Computed values

At the r2SCAN meta-GGA level, trigonal Co8Ir15Zn9 (P3m1) (remark: the magnetic order is undecided) shows a site magnetic moment (max.) of 2.16 μB, a net magnetization of 0.00 T, a magnitude of the spin polarisation P at the Fermi energy of 0.00 % and a lowest energy among non-FM spin configurations, referenced to FM of -1 meV per magnetic atom.
According to r2SCAN meta-GGA, tetragonal Er2UPt9 (P4/mmm) (remark: 4f moments left out; the magnetic order is undecided) has a site magnetic moment (max.) of 1.56 μB, a net magnetization of 0.00 T, a magnitude of the spin polarisation P at the Fermi energy of 0.00 % and a lowest energy among non-FM spin configurations, referenced to FM of 0.0 meV per magnetic atom.
At the r2SCAN meta-GGA level, Ti2OsO6 (Pmma) shows a site magnetic moment (max.) of 0.71 μB, a net magnetization of 0.00 T, a magnitude of the spin polarisation P at the Fermi energy of 14 % and a lowest energy among non-FM spin configurations, referenced to FM of -25 meV per magnetic atom.
According to r2SCAN meta-GGA, Fe9Zn (R-3m) has a site magnetic moment (max.) of 2.82 μB, a net magnetization of 2.30 T, a magnitude of the spin polarisation P at the Fermi energy of 64 % and a lowest energy among non-FM spin configurations, referenced to FM of 37 meV per magnetic atom.
According to r2SCAN meta-GGA, CaNi7Pt48Zn7Sn (F-43m) (remark: the magnetic order is undecided) has a site magnetic moment (max.) of 1.19 μB, a net magnetization of 0.15 T and a magnitude of the spin polarisation P at the Fermi energy of 0.00 %.
At the r²SCAN+rVV10 level, V6MoSe11S3 (R3) (remark: the magnetic order is undecided) shows a site magnetic moment (max.) of 0.93 μB, a net magnetization of 0.16 T and a lowest energy among non-FM spin configurations, referenced to FM of -1 meV per magnetic atom.
According to r2SCAN meta-GGA, AcTc2Ge2 (I4/mmm) (remark: the magnetic order is undecided) has a site magnetic moment (max.) of 0.96 μB, a net magnetization of 0.25 T, a magnitude of the spin polarisation P at the Fermi energy of 28 % and a lowest energy among non-FM spin configurations, referenced to FM of 3 meV per magnetic atom.
According to r2SCAN meta-GGA, tetragonal Mn2Os3Si (I4/mmm) (remark: the magnetic order is undecided) has a site magnetic moment (max.) of 3.41 μB, a net magnetization of 0.89 T, a magnitude of the spin polarisation P at the Fermi energy of 98 % and a lowest energy among non-FM spin configurations, referenced to FM of 4 meV per magnetic atom.
At the r2SCAN meta-GGA level, Zr3Pt2N2 (R-3m) shows a site magnetic moment (max.) of 0.14 μB, a net magnetization of 0.10 T, a magnitude of the spin polarisation P at the Fermi energy of 17 % and a lowest energy among non-FM spin configurations, referenced to FM of 4.7 meV per magnetic atom.
At the r²SCAN+rVV10 level, PaTcTe6SO16(SO4)3 (P1) (remark: the magnetic order is undecided) shows a site magnetic moment (max.) of 2.13 μB, a net magnetization of 0.08 T and a lowest energy among non-FM spin configurations, referenced to FM of 0.0 meV per magnetic atom.
At the r2SCAN meta-GGA level, monoclinic IrMoO6 (P2_1/c) shows a site magnetic moment (max.) of 0.56 μB, a net magnetization of 0.00 T, a magnitude of the spin polarisation P at the Fermi energy of 0.00 % and a lowest energy among non-FM spin configurations, referenced to FM of -61 meV per magnetic atom.
At the r2SCAN meta-GGA level, monoclinic Y17MnGa5HfO36 (Cm) (remark: the magnetic order is undecided) shows a site magnetic moment (max.) of 3.77 μB, a net magnetization of 0.07 T and a lowest energy among non-FM spin configurations, referenced to FM of 0.0 meV per magnetic atom.